| compound | space group | case | theory | remark | result |
|---|---|---|---|---|---|
| Ba2CdP2 | Cmc2_1 | (011) slab | r2SCAN | - | specific surface energy 0.6 J m⁻² |
| AcMgIn2 | Pnma | - | r2SCAN | - | modulus of rigidity 27 GPa; Young's modulus of elasticity 70 GPa |
| Sr3CaMn3TiO12 | Pma2 | - | HSE06 (on a learned potential's structures, which DFT didn't relax again where its forces were small, with any size correction from that potential's own relaxations, and in HSE06's lattice) | here with no correction for the supercell's size | activation energy for oxygen migration by the vacancy mechanism along the most favourable path, calculated with HSE06 0.61 eV |
| Ag2CdSiS4 | Pmn21 | - | r2SCAN | - | enthalpy of formation -0.6 eV/atom |